Computed values

Q: What does r2SCAN+rVV10//rev-vdW-DF2 give for the surface reaction N₂H₄(ads) + F(ads) → NH₂NH(ads) + HF(ads) on Mo(321) bearing 10.8 preadsorbed F per nm² (cell cross-section 1.11 nm^2) (remark: the same calculation in rev-vdW-DF2 missed its lab check on clean surfaces' barriers; the layer rearranges into a higher form than its reference, and a lower one may exist)?
A: The activation barrier from the separately adsorbed reactants is 1.00 eV.